## SnGe (#8), neutral V_Ge (next to 2 Ge and 2 Sn), 36-atom cell
DFT (LDA) results
DOS within ~0.4 eV of E_F: 0.245 states/eV per atom

## SnZrTe4 (#36)
PET-OMAD-S (machine-learned potential) results
remark: doubtful: it includes the strain energy of another functional's geometry
ΔE_f: -0.54 eV/atom